crystal & case & theory & remark & result \\
\hline
interstitial H near the interface of Al2O3 on As-terminated In0.5Ga0.5As(001) & 0.3 Å into the amorphous Al2O3 from interface 2, the lower As-terminated (001) face of In0.5Ga0.5As against Al2O3, bonded to 1 O at charge +1, bonded to 2 Al at charge -1 & DFT-HSE06 & one site in one model; the H stays a proton, with its electrons on the stack's own atoms; this method missed its lab check & isotropic part of the 115In hyperfine tensor at the atom with the largest spin, charge state 0 3029.9 MHz \\
oxygen vacancy near the a-SiO$_2$/a-InGaZnO$_4$ interface (model 2) & a-InGaZnO$_4$ side, 2.1 Å from interface 2, local coordination 1 Ga + 2 In + 1 Zn & DFT-HSE06 & one site in one model; a charge may be bound only by the small cell; this method missed its lab check & isotropic part of the 115In hyperfine tensor at the atom with the largest spin, charge state +1 1441.2 MHz \\
O vacancy near the amorphous Al$_2$O$_3$/amorphous InGaZn$_4$O$_7$ interface & mixed Al/In coordination (2 Al, 1 In), 0.4 Å inside a-Al$_2$O$_3$ from interface 2 & DFT-HSE06 & one site in one model; this method missed its lab check & isotropic part of the 115In hyperfine tensor at the atom with the largest spin, charge state +1 4111.7 MHz \\
V_O with 2 added H near the a-HfO$_2$/a-InGaZnO$_4$ interface & at a depth of 2.4 Å in amorphous InGaZnO$_4$ from interface 1 & DFT-HSE06 & one site in one model; this method missed its lab check & isotropic part of the 115In hyperfine tensor at the atom with the largest spin, charge state +1 8063.3 MHz \\
O vacancy near the amorphous Al$_2$O$_3$/amorphous In$_3$GaZn$_2$O$_8$ interface & a-In$_3$GaZn$_2$O$_8$ side, 3.9 Å from interface 1, local coordination 1 Ga + 2 In + 1 Zn & DFT-HSE06 & one site in one model; a charge may be bound only by the small cell; this method missed its lab check & isotropic part of the 115In hyperfine tensor at the atom with the largest spin, charge state +1 4239.9 MHz \\
an O vacancy with added H near the interface of amorphous HfO2 on amorphous In2O3 & 0.6 Å into the amorphous In2O3 from interface 1 & DFT-HSE06 & one site in one model; the passivant doesn't stay bonded at the defect; this method missed its lab check & isotropic part of the 115In hyperfine tensor at the atom with the largest spin, charge state +2 2153.3 MHz \\
V_O + 2H near the interface of a-Al$_2$O$_3$ on bixbyite In$_2$O$_3$(001) & distance to interface 1: 4.7 Å, bixbyite In$_2$O$_3$ side & DFT-HSE06 & one site in one model; the passivant doesn't stay bonded at the defect; this method missed its lab check & isotropic part of the 115In hyperfine tensor at the atom with the largest spin, charge state +3 1052.2 MHz \\